Computed values

1. Mo(110) with half a monolayer of O adsorbed at three-fold hollows in a (2×1) pattern, surface Mo atom (bonded to O and 10 Mo, and to I of the adsorbate; 1.1 Å below the adsorbate-free surface's top heavy atom; one of 4 alike) beside intact adsorbed HfI4, adsorbed at a surface density of 0.89 × 10¹⁴ per cm²: r2SCAN+rVV10 d_Mo-O 2.06 Å, smallest bond length d(Mo–Mo) 2.59 Å, longest Mo-Mo bond distance 3.22 Å, Mo(surface)-I(adsorbate) bond distance 3.20 Å